DFT results

At the GGA-PBEsol level, orthorhombic Mg1 S3 Se1 Zn3 (Amm2, No. 38) (-3% biaxial strain in the (001) plane) shows a lowest optical phonon frequency at Γ (imaginary shown as negative) of 56.91 cm⁻¹, an average electronic part of the relative permittivity of 5.891 and an isotropically averaged refractive index n(λ → ∞) of 2.427.

At the r²SCAN level, rhombohedral As1 In2 P1 (R3m, No. 160) (+1% biaxial strain in the (0001) plane) shows a lattice strain Δd/d0 of the (0001) planes of -0.574 %.

At the LDA level, tetragonal Au1 Ba1 Ge2 Si1 (I4mm, No. 107) shows a formation enthalpy of -0.53 eV/atom.

At the r²SCAN level, tetragonal Ni1 Pd2 Ti1 (P4/mmm, No. 123) (at 6 GPa) shows an a of 3.787 Å, a cell length c of 3.711 Å, a density of 9.965 g/cm3, a mean distance to the closest neighbouring atom of 2.651 Å, a shortest Ni–neighbor distance in the first coordination shell of 2.651 Å and a maximum first-shell Ni–neighbour separation r_max of 2.678 Å.